Simulation summary

Within harmonic transition-state theory on rev-vdW-DF2, the loss of one O atom from adsorbed MoO$_{2}$Cl$_{2}$ to the Mo(110) surface, leaving MoOCl$_{2}$* and O* (remark: this method missed its lab check on barriers; the saddle has no imaginary mode on a rigid slab; it probably has a faster way to split; further bonds break past the saddle) is found to have a log10 of the forward rate constant in s⁻¹ at 200 °C of 9.7, a log10 of the forward rate constant in s⁻¹ at 300 °C of 10.2, a log10 of the forward rate constant in s⁻¹ at 400 °C of 10.6, a log10 of the reverse rate constant in s⁻¹ at 300 °C, per site at unit coverages of 7.1 and a log10 of the reactive sticking probability at 300 °C of 0.0.
the loss of one H atom from adsorbed HCOOH to the Ru(10-15) surface, leaving HCOO* and H* was studied in harmonic transition-state theory on optB88-vdW//rev-vdW-DF2 (remark: the same calculation in rev-vdW-DF2 missed its lab check on barriers), where its log10 of the forward rate constant in s⁻¹ at 200 °C equals 11.3, its log10 of the forward rate constant in s⁻¹ at 300 °C equals 11.8, its log10 of the forward rate constant in s⁻¹ at 400 °C equals 12.2, its log10 of the reverse rate constant in s⁻¹ at 300 °C, per site at unit coverages equals -0.8 and its log10 of the reactive sticking probability at 300 °C equals 0.0.
Within harmonic transition-state theory on RPBE//rev-vdW-DF2, the reaction Ir(cod)* + O* → Ir* + cyclo[CH(O)CH2CH2CHCHCH2CH2CH]* on Ir(111) (cod: 1,5-cyclooctadiene) (remark: only an estimate, as no saddle converged) is found to have a log10 of the forward rate coefficient in s⁻¹ per surface site at 200 °C, for unit coverages of the reactants of -28.6, a log10 of the forward rate coefficient in s⁻¹ per surface site at 300 °C, for unit coverages of the reactants of -21.5, a log10 of the forward rate coefficient in s⁻¹ per surface site at 400 °C, for unit coverages of the reactants of -16.4 and a log10 of the reverse rate constant in s⁻¹ at 300 °C, per site at unit coverages of 1.5.
Within harmonic transition-state theory on RPBE//rev-vdW-DF2, the reaction CH2CNHC* → CH2CNC* + H* on Rh(111) is found to have a log10 of the forward rate constant in s⁻¹ at 200 °C of 0.4, a log10 of the forward rate constant in s⁻¹ at 300 °C of 2.7, a log10 of the forward rate constant in s⁻¹ at 400 °C of 4.2 and a log10 of the reverse rate constant in s⁻¹ at 300 °C, per site at unit coverages of 1.2.
the elementary step Ti(CH$_{3}$)$_{2}$* → Ti(CH$_{3}$)* + CH$_{3}$* over the Si termination of C49-TiSi$_{2}$(021) indexed with a < c < b was studied in harmonic transition-state theory on rev-vdW-DF2 (remark: this method missed its lab check on barriers; a bond is so stretched that an adsorbate may be little more than its pieces; the path may not begin at the reactant's pose; DFT didn't follow the whole path), where its log10 of the forward rate constant in s⁻¹ at 200 °C equals 11.4, its log10 of the forward rate constant in s⁻¹ at 300 °C equals 11.7 and its log10 of the forward rate constant in s⁻¹ at 400 °C equals 12.0.
Within harmonic transition-state theory on RPBE//rev-vdW-DF2, MoF* → Mo* + F* on hexagonal MoSi$_{2}$(10-11) (Si-terminated) (remark: the saddle has no imaginary mode on a rigid slab; an earlier saddle may be higher) is found to have a log10 of the forward rate constant in s⁻¹ at 200 °C of 0.9, a log10 of the forward rate constant in s⁻¹ at 300 °C of 2.9, a log10 of the forward rate constant in s⁻¹ at 400 °C of 4.3 and a log10 of the reverse rate constant in s⁻¹ at 300 °C, per site at unit coverages of 9.5.